Simulation summary

In₂GaAlSb₄ (P4̄m2, tetragonal), under uniaxial strain of +2% in the [001] direction; PBEsol; mean atomic volume 31.9 Å^3/atom
CrFeAl₂Ge₂ (P4̄m2, tetragonal), biaxially strained by +1% in the (100) plane; PBEsol; mean atomic volume 14.7 Å^3/atom
MnAu (Pm-3m); LAK (remark: not the ground state); density of electronic states g(E) within roughly 0.2 eV on either side of the Fermi level 0.396 states/eV per atom; Fermi-surface average of v_F 10.13 10⁵ m/s; spin polarization near the Fermi level -29.25 %; maximum spin magnetic moment on a single atom 4.269 Bohr magnetons [experiment: MnAu (phase not stated): ordered moment 4.6 μB (for Mn, neutron diffraction)]
CdGaS₂Cl (P2/m, monoclinic); PBE; hole effective mass (harmonic mean over directions) 0.840 m_0